Simulation summary

Al3As2Sb(100) surface [I-4m2, No. 119], 4.2 Å slab / PBEsol / E_vac − E_CBM 3.7 eV